With r2SCAN, we obtain for an O vacancy near the interface of HfO2/SiO2 on Si0.75Ge0.25(001) strained to Si (1.2 Å into the amorphous SiO2 from interface 1, the upper (001) face of Si0.75Ge0.25 against SiO2, total charge +1, reaction: among the atoms of Si-H-Si, a step that breaks Si-H and forms O-H) (remark: one path at one site in one model; a more direct path may be much lower; the products have a lower arrangement; only H's modes are counted; not checked against measurements) a forward-barrier shift from zero-point motion with hydrogen of -0.097 eV, a ZPE(TS) − ZPE(initial state), D isotope of -0.069 eV, a zero-point contribution to the barrier of the back reaction with hydrogen of -0.174 eV, a ZPVE correction to the reverse reaction barrier with D of -0.123 eV, a zero-point energy contribution to ΔE of reaction, with hydrogen of 0.078 eV and a ZPE correction to the reaction energy (D) of 0.055 eV.
With r2SCAN, we obtain for oxygen vacancy near the a-Hf₀.₅Zr₀.₅O₂/a-SiO₂ interface (0.3 Å into the amorphous Hf0.5Zr0.5O2 from interface 1, total charge +1, reaction: H in the O vacancy → the vacancy + H on a nearby anion) (remark: one path at one site in one model; the end is hardly a minimum; the products have a lower arrangement; only H's modes are counted, with one too many at the saddle; not checked against measurements) a forward-barrier shift from zero-point motion with hydrogen of -0.055 eV, a ZPE(TS) − ZPE(initial state), D isotope of -0.039 eV, a zero-point contribution to the barrier of the back reaction with hydrogen of -0.088 eV, a ZPVE correction to the reverse reaction barrier with D of -0.062 eV, a zero-point energy contribution to ΔE of reaction, with hydrogen of 0.032 eV and a ZPE correction to the reaction energy (D) of 0.023 eV.
With r2SCAN, we obtain for an N dangling bond (backed by two Si) near the interface of Si3N4 on Si(001) (1.6 Å into the amorphous Si3N4 from interface 1, total charge 0, reaction: N-H + H′2 → N-H′ + HH′) (remark: one path at one site in one model; more than one step, with one saddle converged; only H's modes are counted; not checked against measurements) a forward-barrier shift from zero-point motion with hydrogen of -0.050 eV, a ZPE(TS) − ZPE(initial state), D isotope of -0.035 eV, a zero-point contribution to the barrier of the back reaction with hydrogen of -0.051 eV, a ZPVE correction to the reverse reaction barrier with D of -0.036 eV, a zero-point energy contribution to ΔE of reaction, with hydrogen of 0.001 eV and a ZPE correction to the reaction energy (D) of 0.001 eV.
With r2SCAN, we obtain for a Si dangling bond (backed by three N) near the interface of Si3N4 on the polar faces of GaN (1.0 Å into the amorphous Si3N4 from interface 2, the N face, (000-1), of GaN against Si3N4, total charge 0, reaction: Si• + H2S → Si-SH + H) (remark: one path at one site in one model; the bonds that change differ from those named; the end was held apart, and is no minimum; more than one step, with one saddle converged; the path dips below its end; only H's modes are counted, with one too many at the saddle; not checked against measurements) a forward-barrier shift from zero-point motion with hydrogen of -0.002 eV, a ZPE(TS) − ZPE(initial state), D isotope of -0.001 eV, a zero-point contribution to the barrier of the back reaction with hydrogen of 0.157 eV, a ZPVE correction to the reverse reaction barrier with D of 0.111 eV, a zero-point energy contribution to ΔE of reaction, with hydrogen of -0.159 eV and a ZPE correction to the reaction energy (D) of -0.113 eV.
Calculations on oxygen vacancy near the a-HfO₂/a-InGaZnO₄ interface (0.8 Å into the amorphous InGaZnO4 from interface 1, total charge +2, reaction: H in the O vacancy + H on a nearby anion → the vacancy + H2) with r2SCAN (remark: one path at one site in one model; only H's modes are counted; not checked against measurements) yield a forward-barrier shift from zero-point motion with hydrogen of -0.159 eV, a ZPE(TS) − ZPE(initial state), D isotope of -0.113 eV, a zero-point contribution to the barrier of the back reaction with hydrogen of -0.036 eV, a ZPVE correction to the reverse reaction barrier with D of -0.026 eV, a zero-point energy contribution to ΔE of reaction, with hydrogen of -0.123 eV and a ZPE correction to the reaction energy (D) of -0.087 eV.
With r2SCAN, we obtain for a regular O atom near the interface of amorphous Al2O3 on amorphous InGa3Zn2O8 (3.1 Å into the amorphous Al2O3 from interface 2, total charge +1, reaction: O-H → H on another O, sought towards the channel's middle) (remark: one path at one site in one model; only H's modes are counted; not checked against measurements) a forward-barrier shift from zero-point motion with hydrogen of -0.150 eV, a ZPE(TS) − ZPE(initial state), D isotope of -0.106 eV, a zero-point contribution to the barrier of the back reaction with hydrogen of -0.137 eV, a ZPVE correction to the reverse reaction barrier with D of -0.097 eV, a zero-point energy contribution to ΔE of reaction, with hydrogen of -0.013 eV and a ZPE correction to the reaction energy (D) of -0.009 eV.
Calculations on an O vacancy near the interface of amorphous HfO2 on amorphous In2O3 (1.6 Å into the amorphous In2O3 from interface 2, total charge 0, reaction: the O vacancy + H2 → 2 H on its cations) with r2SCAN (remark: one path at one site in one model; may include a change elsewhere in the stack; only H's modes are counted; not checked against measurements) yield a forward-barrier shift from zero-point motion with hydrogen of -0.161 eV, a ZPE(TS) − ZPE(initial state), D isotope of -0.114 eV, a zero-point contribution to the barrier of the back reaction with hydrogen of -0.094 eV, a ZPVE correction to the reverse reaction barrier with D of -0.067 eV, a zero-point energy contribution to ΔE of reaction, with hydrogen of -0.067 eV and a ZPE correction to the reaction energy (D) of -0.047 eV.
With r2SCAN, we obtain for a near-interface Ge dangling bond backed by three Ge, HfO₂ on Ge(001) (0.7 Å into the Ge from interface 2, the lower (001) face of Ge against HfO2, total charge 0, reaction: Ge• + H2 → Ge-H + H) (remark: one path at one site in one model; the released atom ends up bonded, not free; an end point may not be fully relaxed; more than one step, with one saddle converged; the path dips below its end; only H's modes are counted; not checked against measurements) a forward-barrier shift from zero-point motion with hydrogen of -0.162 eV, a ZPE(TS) − ZPE(initial state), D isotope of -0.115 eV, a zero-point contribution to the barrier of the back reaction with hydrogen of -0.128 eV, a ZPVE correction to the reverse reaction barrier with D of -0.090 eV, a zero-point energy contribution to ΔE of reaction, with hydrogen of -0.035 eV and a ZPE correction to the reaction energy (D) of -0.025 eV.